## MgO, N<sub>O</sub>–Li<sub>Mg</sub>, charge +3, spin 1/2, about Cs symmetry, nucleus: Mg with 6 O at 2.03 to 2.38 Å, 3.3 Å from the atom with the most spin, mean of 2 alike
HSE06 hybrid DFT results
remark: the isotropic part lacks core polarization
²⁵Mg isotropic hyperfine coupling constant: -0.41 MHz
²⁵Mg axial hyperfine parameter b (A∥ = a + 2b): -0.21 MHz

## amorphous In-Ga-Zn-O (In:Ga:Zn = 2:1:3), O atom (bonded to 3 In and 1 Zn; 2.96 Å from the defect) at an O vacancy holding one H (charge -1; as H on metal; the missing O was bonded to 2 In and 2 Zn; nearest metals Zn at 1.5 Å, In at 1.7 Å, Zn at 2.1 Å, In at 2.5 Å and In at 3.5 Å)
r2SCAN meta-GGA results
remark: not checked against measurements; a learned potential made the glass; it may ionize in a larger cell; metals trap two of the electrons, and in HSE06 such forms are almost never as stable as charge +1; without the cell's charged background, about 0.2 eV higher per unit of positive charge; with the core hole its sign may differ
initial-state oxygen 1s core-electron binding energy minus its mean value in the film without defects: -0.41 eV
ΔE<sub>B</sub>(O 1s, initial state) with respect to the same site in the defect-free cell: -0.05 eV

## the reaction tmm* → CH2CCH2* + CH2* on Al-terminated NiAl(100), tmm: trimethylenemethane
rev-vdW-DF2 results
C–C distance at the transition state (breaking bond): 2.13 angstrom
rigid-slab imaginary frequency at the first-order saddle point, given as a positive number: 335 1/cm
net charge on the adsorbate at the saddle point (Bader partitioning): -2.62 e
ΔZPE‡ (forward): -0.14 eV

## clean Rh(111) surface, surface Rh atom (bonded to H and 9 Rh, and to C of the adsorbate; 0.1 Å above the adsorbate-free surface's top heavy atom) beside the adsorbed product of the step NMe2* → MeN=CH2* + H* (earlier: NMe2 is adsorbed alone), coverage 1.01 × 10¹⁴ cm⁻²
r2SCAN+rVV10 results
remark: the product may have lower forms
length of the Rh–H bond: 1.79 angstrom
length of the shortest rhodium–rhodium bond: 2.69 angstrom
max. Rh-Rh bond distance: 2.78 angstrom
rhodium–carbon bond distance to the adsorbate: 2.06 angstrom

## amorphous gallium-zinc oxide (1:2 Ga:Zn), O atom (bonded to 4 Zn; 2.47 Å from the defect) at an O vacancy holding two H (charge 0; as two H on metals; the missing O was bonded to 1 Ga and 3 Zn; nearest metals Zn at 2.0 Å, Ga at 2.2 Å, Zn at 2.3 Å, Zn at 2.3 Å and Ga at 3.3 Å)
r2SCAN meta-GGA results
remark: not checked against measurements; a learned potential made the glass; with the core hole its sign may differ
initial-state oxygen 1s core-electron binding energy minus its mean value in the film without defects: -0.11 eV
ΔE<sub>B</sub>(O 1s, initial state) with respect to the same site in the defect-free cell: -0.11 eV

## SiC (0001) [#186], wurtzite, slab of 20.2 Å, 1×1 relaxed cell, 1.90 Å spacing between the cut planes, Si termination (C on the reverse face), C atom at a depth of 0.61 Å below the outermost atom
r2SCAN meta-GGA results
remark: may depend on the slab's thickness
outward displacement from the ideal bulk position: 0.01 angstrom
displacement parallel to the surface from the ideal bulk site: 0.00 angstrom
Bader charge: -2.73 e
minimum C-Si distance: 1.878 angstrom
atomic moment μ<sub>at</sub>: 0.08 μB

## Zn diffusion along the Σ5 (310)[001] symmetric tilt grain boundary in bcc Mo
DFT (PBEsol) results
remark: the same calculation in r2SCAN missed its lab check
energy of the segregated solute minus that at its most stable site in bulk Mo: -0.30 eV

## isolated Mn adatom on the bare TiC(100) surface
transition-state theory on RPBE with r2SCAN+rVV10's prefactor results
remark: the same calculation in r2SCAN+rVV10 missed its lab check on barriers; functionals disagree on its spin
surface-diffusion hop rate per path, lowest-barrier direction, 25 °C: 7.9e+08 s⁻¹
surface-diffusion hop rate per path, lowest-barrier direction, 100 °C: 3.4e+09 s⁻¹
surface-diffusion hop rate per path, lowest-barrier direction, 250 °C: 1.8e+10 s⁻¹
surface-diffusion hop rate per path, lowest-barrier direction, 400 °C: 4.4e+10 s⁻¹

## α-cristobalite SiO2(101) with 4.9 single silanols per nm², reaction O-Sb(NMe2)2* + H2O + H2O → O-Sb(NMe2)(OH)* + HNMe2 + H2O (co-reactant's ligand exchange; following O-H* + Sb(NMe2)3 → O-Sb(NMe2)2* + HNMe2; the grafted Sb is bonded to one O of the surface), 1.63 nm² cell
r2SCAN+rVV10 results
zero-point vibrational contribution to the activation energy out of the adsorbed precursor state: -0.13 eV
ZPE correction to the apparent activation barrier, measured from the separated reactants: 0.08 eV
zero-point correction to the co-adsorption energy of both molecules before reaction: 0.21 eV
zero-point vibrational energy (ZPVE) correction to the reaction energy between separated reactants and separated products: 0.07 eV

## hydrogen-passivated silicon (001) 2×1 surface at +1.5% strain parallel to the surface, reaction Si3H8(g) + H* → SiH3* + Si2H6(g) (exchange with a surface group; the molecule's Si atom gives one of its own H atoms to the leaving group, and takes the surface's) at a surface Si atom, lateral cell area of 2.44 nm²
transition-state theory on r2SCAN+rVV10 results
remark: not checked against measurements
log rate (base 10, s⁻¹ per free site) with the gas at 1 Torr as the initial state, at 400 °C: -10.2
log rate (base 10, s⁻¹ per free site) with the gas at 1 Torr as the initial state, at 600 °C: -7.4
log rate (base 10, s⁻¹ per free site) with the gas at 1 Torr as the initial state, at 800 °C: -5.6
log rate (base 10, s⁻¹ per free site) with the gas at 1 Torr as the initial state, at 1000 °C: -4.4
log10 of the surface reaction rate constant in s⁻¹, starting from the adsorbed state, at 400 °C: -1.2
log10 of the surface reaction rate constant in s⁻¹, starting from the adsorbed state, at 600 °C: 2.1

## gas-phase dissociative ionization e⁻ + Mn(EtCp)(OH) → Mn(OH) + EtCp⁺ + 2 e⁻
r2SCAN-D4//ωB97X-D3(BJ) results
remark: not checked against measurements; a ground state's spin is unsure
thermodynamic energy threshold E<sub>thr</sub> at 0 K: 10.76 eV

## amorphous gallium-zinc oxide (1:1 Ga:Zn), O vacancy holding one H (charge 0; as H on metal; the missing O was bonded to 1 Ga and 3 Zn; nearest metals Zn at 1.8 Å, Zn at 1.9 Å, Ga at 1.9 Å, Ga at 2.9 Å and Zn at 3.0 Å)
LAK on r2SCAN geometries results
remark: not checked against measurements; a learned potential made the glass; it may ionize in a larger cell; this form is never the stable one in HSE06
rms EPR linewidth ΔB<sub>rms</sub> (whole pattern, In, Ga and H hyperfine structure): 158.9 mT
standard deviation of the full EPR spectrum due to In, Ga and H hyperfine splittings excluding the largest-contributing nucleus: 8.7 mT
unpaired-spin participation ratio relative to the cell size (about 160 atoms): 0.027

## gaseous CrO2Et2, name: diethyldioxochromium
binary-encounter-Bethe (BEB) theory on Hartree-Fock orbitals with an ωB97M-V threshold results
remark: not checked against measurements; its ionization threshold is unsure
peak total electron-impact ionisation cross-section: 15.9 Å²
electron impact energy at maximum σ<sub>ion</sub>: 86 eV

## hydroxylated monoclinic HfO2(-111), with 2.3 terminal OH and 2.3 bridging OH per nm², band of the bend of OH bonded to two Hf (the 3rd highest in wavenumber of 4 such; one mode per cell) at the reacting site after the step O-H* + Si(nPr)Cl3 → O-Si(nPr)Cl2* + HCl, 1.3 nm² cell
rev-vdW-DF2 results
remark: not checked against measurements; the product may have lower forms
IR band intensity per simulation cell (electric field along the surface normal): 4.9 km/mol

## aqueous-phase reaction SiF<sub>3</sub>-OSiH<sub>3</sub> + H2O (+ CH3COOH) breaking the Si-O bond (cluster model of SiO<sub>2</sub>), associative pathway, 3 additional explicit waters, etchant concentration 1 mol/L
ωB97M-V/SMD//B3LYP-D4 results
remark: this method missed its lab check
Gibbs free energy of association of the separated reactants into the reactant complex at 25 °C: 22.3 kJ/mol
free energy of intermediate 1 (adduct) at 25 °C with respect to the separated reactants: 12.5 kJ/mol
G<sub>rel</sub>(TS2) at 25 °C (Si–O bond making, isolated reactants = 0): 25.2 kJ/mol
free energy of intermediate 2 (an adduct) with respect to the isolated reactants at 25 °C: 3.2 kJ/mol
G(TS3, 2 H transfers) − ΣG(isolated reactants) at 25 °C: 21.8 kJ/mol
Gibbs energy of the third reaction intermediate (adduct) minus the summed Gibbs energies of the individual reactants at 25 °C: 18.0 kJ/mol

## an O vacancy near the interface of Si2N2O on Si(001), 1.8 Å into the amorphous Si2N2O from interface 2, at a site bonded to 2 Si
TASK results
remark: one site in one model; the defect moves or rebonds away from this site; its rebonding leaves an atom further out short of a bond; the same calculation in HSE06 missed its lab check
(+1/0) charge transition level above the Si VBM: 0.51 eV